tetragonal Nb$_{2}$PbSrO$_{6}$ (P4/mmm, #123)
functional: PBEsol
remark: without LO-TO splitting
highest phonon wavenumber at q = 0 (without LO–TO splitting): 638 cm^-1

trigonal ZnBeO$_{2}$ (P3m1, #156), under biaxial strain of +0.75% in the (0001) plane
functional: PET-MAD-S 1.6 (machine-learned potential)
cell volume per atom: 9.4 Å³/atom